Calculated properties

Mg2Si(111) on top of BeSiN2(010) / r²SCAN+rVV10 with HSE06 band edges / valence band offset ΔE_v (positive if lower in BeSiN2) 2.50 eV / conduction band offset ΔE_c (positive if lower in BeSiN2) -3.47 eV
Bi(0001) on C-ended WC(0001) (tungsten carbide structure) / r²SCAN+rVV10 / interfacial work of separation 1.64 J/m^2 / θ_c 0 deg / separation between the metal and substrate slabs 1.76 angstrom
Ag(100)/Rb2SnCl6(111), fit 4 / r²SCAN+rVV10 / closest atomic contact across the interface 2.57 angstrom / interface dipole 0.0188 eV
Ba3O [Cmme] / r²SCAN (remark: the magnetic order is undecided) / largest atomic magnetic moment 0.13 μ_B / net magnetization 0.02 T / abs((N_↑ − N_↓)/(N_↑ + N_↓)) at E_F 41 %
MgGeN2(010) covered by BaMoO3(111) / r²SCAN+rVV10 with HSE06 band edges (remark: this method failed a lab check: a barrier's change between two metals on one substrate) / φ_Bn 1.65 eV / φ_Bp 2.52 eV
Tl(0001) on TiO2(101) (anatase structure) / r²SCAN+rVV10 / separation between the metal and substrate slabs 2.46 angstrom
NiBr2(0001) covered by Hf(0001) / r²SCAN+rVV10 with HSE06 band edges (remark: this method failed a lab check: a barrier's change between two metals on one substrate) / φ_Bn 1.00 eV / φ_Bp 2.28 eV
In0.3125Al0.6875As0.8125Sb0.1875/GaAs0.375Sb0.625, coherently strained to (001)-oriented InP / HSE06 + spin-orbit coupling / conduction band offset ΔE_c (positive if lower in In0.3125Al0.6875As0.8125Sb0.1875) -0.230 eV / valence band offset ΔE_v (positive if lower in GaAs0.375Sb0.625) -0.623 eV / calculated bandgap of In0.3125Al0.6875As0.8125Sb0.1875 1.50 eV / calculated bandgap of GaAs0.375Sb0.625 0.648 eV
SrSe(100) covered by Au(100), fit 2 / r²SCAN+rVV10 with HSE06 band edges (remark: this method failed a lab check: a barrier's change between two metals on one substrate) / φ_Bn 1.41 eV / φ_Bp 1.53 eV
RuOCl2 in bilayer form / r²SCAN+rVV10 / work of adhesion 0.270 J/m^2 / interlayer shear stiffness 32.9 GPa/nm / spacing between the closest atomic planes of the two layers 2.43 angstrom
Ag on an AlGaSb2(001) substrate / r²SCAN / areal energy density of the interface 0.679 J/m^2
In0.4375Ga0.5625As/In0.3125Ga0.6875As, coherently strained to (110)-oriented In0.375Ga0.625As / HSE06 + spin-orbit coupling / conduction band offset ΔE_c (positive if lower in In0.4375Ga0.5625As) -0.00670 eV / valence band offset ΔE_v (positive if lower in In0.3125Ga0.6875As) 0.00665 eV / calculated bandgap of In0.4375Ga0.5625As 0.731 eV / calculated bandgap of In0.3125Ga0.6875As 0.731 eV
Ti2AlN(0001)/Bi2O2Se(103) / r²SCAN+rVV10 (remark: this method failed a lab check: work of separation) / interfacial work of separation 3.89 J/m^2
InGaO3(10-10)/MoSe2(0001), fit 2 / r²SCAN+rVV10 / interfacial work of separation 0.436 J/m^2 / closest atomic contact across the interface 2.89 angstrom / interface dipole 0.657 eV
Cr(100)/YCuO2(11-20) / r²SCAN+rVV10 (remark: this method failed a lab check: work of separation) / interfacial work of separation 1.82 J/m^2
MgSe(100) on top of AlAs(110) / r²SCAN+rVV10 with HSE06 band edges / valence band offset ΔE_v (positive if lower in AlAs) -1.27 eV / conduction band offset ΔE_c (positive if lower in AlAs) -0.709 eV
GaAs0.6875P0.3125/MgS, coherently strained to (110)-oriented GaAs / HSE06 + spin-orbit coupling / valence band offset ΔE_v (positive if lower in MgS) 2.58 eV / calculated bandgap of GaAs0.6875P0.3125 1.50 eV / calculated bandgap of MgS 4.53 eV
R-3m KErS2(10-14) on Pm-3m BaSnO3(100) / r²SCAN+rVV10 / interfacial work of separation 2.06 J/m^2 / closest atomic contact across the interface 2.42 angstrom / interface dipole 0.476 eV
Mo3Si on a BeTe(001) substrate / r²SCAN / areal energy density of the interface 1.69 J/m^2
Pr2O2Se(0001)/rhombohedral Al2O3(0001) / r²SCAN+rVV10 / interfacial work of separation 1.78 J/m^2 / closest atomic contact across the interface 1.80 angstrom / interface dipole -0.773 eV
Fm-3m Al(111) on Pnma YAlO3(100) / r²SCAN+rVV10 (remark: this method failed a lab check: work of separation) / interfacial work of separation 1.12 J/m^2
Si(100)/SnS2(0001), fit 2 / r²SCAN+rVV10 / interfacial work of separation 2.34 J/m^2 / closest atomic contact across the interface 2.21 angstrom / interface dipole -1.09 eV
Fm-3m TaC(100) on Pmc21 AlInN2(010) [wurtzite (10-10)] / r²SCAN+rVV10 with HSE06 band edges (remark: this method failed a lab check: a barrier's change between two metals on one substrate) / φ_Bn 0.529 eV / φ_Bp 1.99 eV
Pm-3m YPd3(100) on P-42m AgIn5Se8(001) / r²SCAN+rVV10 (remark: this method failed a lab check: work of separation) / interfacial work of separation 1.58 J/m^2